Calculated properties

Zr2Ni4AlSb [C2/m] / PBEsol+DMFT / largest persistent d-electron local moment in the paramagnet: 0.059 Bohr magnetons / instantaneous d-shell moment (maximum over sites): 1.022 Bohr magnetons / quasiparticle mass renormalization: 1.179
Rb₂ScInBr₆ [#148] / HSE06 / unit-cell edge length a: 8.301 angstrom / c lattice constant: 19.09 angstrom
Zr2FeAl3 [P63/mmc], Ni substituting for Al, 1 in 18 / LDA (remark: not the ground state) / mean density of states in a window of roughly ±0.4 eV centred on E_F: 0.902 states/eV per atom / total magnetic moment per cell: 0.004 Bohr magnetons / max. atomic spin moment m_s: 0.035 Bohr magnetons
Co2NiPtCu6 [Pm] / r2SCAN / mean density of states in a window of roughly ±0.4 eV centred on E_F: 0.534 states/eV per atom / near-E_F spin polarization: -25.26 % / G_VRH: 68.56 GPa / isotropic Young's modulus in the Voigt–Reuss–Hill (VRH) scheme: 183.1 GPa / max. atomic spin moment m_s: 1.988 Bohr magnetons / formation energy referenced to the R3m phases of CoNiCu₃ and CoPtCu₃: -22.42 meV atom⁻¹